Compound	Space group	System	Functional	Remark	Surface energy [J/m2]
Fe6Ga2N	Fm-3m	(311) surface	r²SCAN	-	1.68
monoclinic FIn₁₆S₁₆Se₇	Pm	(210) face	r²SCAN	perhaps lowered by a distortion	0.41
NiGa2O4	Imma	(001) surface	r²SCAN	-	1.59
Mg2SnTe4	I-4	(100) surface	r²SCAN+rVV10	-	0.43
rhombohedral MgNSc₂	R-3m	(0001) face	r²SCAN	-	1.03
cubic Co₂Ga₂Sc₃Zr	Pn-3m	(111) face	r²SCAN	-	1.84
orthorhombic As₂Sr₅Te₂	Cmcm	(130) face	r²SCAN+rVV10	-	0.54
monoclinic CaF₅Ti	C2/c	(10-2) face	r²SCAN+U+rVV10	-	0.67
cubic InNb₂O₆Sr	Fm-3m	(331) face	r²SCAN	-	1.02
orthorhombic ordered IrTe₁.₅Se₁.₅	Fdd2	(102) face	r²SCAN+rVV10	may be polar	0.80
tetragonal AlRe₅V₃W	I4/mmm	(112) face	r²SCAN	-	3.79
corundum-type O₃V₂	R-3c	(10-14) face	r²SCAN+rVV10	-	1.83
trigonal C₃Hg₄Ti₄	P-3m1	(0001) face	r²SCAN	-	0.43
triclinic Ge₇In₇LiO₂₈S	P1	(001) face	r²SCAN	may be polar	0.98
trigonal V₂W	P-3m1	(01-11) face	r²SCAN	-	2.98
triclinic HfO₂₈Si₈TcY₆	P1	(011) face	r²SCAN	may be polar	1.19
Ba12Zn12ZrTiS28	I4/m	(110) surface	r²SCAN	-	0.55
Rh2HfIn	I4/mmm	(112) surface	r²SCAN	-	1.60
rhombohedral Ba₂₅O₃₂Ra₇	R-3m	(01-12) face	r²SCAN	-	0.73
CsNaTl6Sr12O16	P3m1	(01-12) surface	r²SCAN+rVV10	-	0.53
orthorhombic HgSe₃Si	Pnma	(001) face	r²SCAN	-	0.20
tetragonal Si₇Tc₄Ti₄	I4/mmm	(310) face	r²SCAN	-	1.89
LiAgAl6	Fm-3m	(111) surface	r²SCAN	-	0.75
Y2CdGa3Ge	Cmcm	(010) surface, another cut	r²SCAN	-	0.80
Tm3Pt3Ga8	Immm	(001) surface	r²SCAN	-	1.33
orthorhombic BeO₄Rh₂	Pnma	(101) face	r²SCAN	-	2.05
Sm2Zr2O7	Fd-3m	(211) surface	r²SCAN	-	1.78
tetragonal CuO₃Si	P4/mbm	(110) face	r²SCAN+U+rVV10	-	0.19
CsPd2Sb2	I4/mmm	(105) surface	r²SCAN+rVV10	perhaps lowered by a distortion	0.42
orthorhombic Hf₅In₄Pt₂	Pnma	(110) face	r²SCAN	-	1.72
monoclinic CoP₃Si₃	Cm	(021) face, no spin	r²SCAN	may be polar	1.42
orthorhombic NiRuW₂	Pmmn	(101) face, no spin	r²SCAN	-	3.04